DFT results

1. Si(111) with a full monolayer of H, one bound to each top Si atom, surface Si atom (bonded to 3 Si, and to O of the adsorbate; level with the adsorbate-free surface's top heavy atom) beside reacted hexafluoroacetylacetone (enol) (turned into C5H3F6O2 (with H from the slab, on Si)), 0.87 nm⁻² coverage: r2SCAN on r2SCAN+rVV10 geometries (remark: other products may be lower) initial-state Bader charge of Si (no core hole) 0.77 e, Bader atomic charge q(Si) in the core-hole final state, hole charge counted -0.36 e
2. a-Si3N4 with 4.3 NH2/nm² and 4.3 NH/nm², reaction ethanedithiol → C2H5S2* + H* (by S-H scission, opening one of the surface's Si-N bonds; ethanedithiol = 1,2-ethanedithiol), in-plane cell area 1.16 nm²: r2SCAN+rVV10 (remark: this method missed its lab check on barriers; a lower path may exist; its edge-sharing tetrahedra may be unusually reactive; one patch of a glass that a learned potential made; the slab has a lower form) activation energy from the adsorbed state 0.57 eV, apparent barrier (transition state vs. separated reactants) -0.23 eV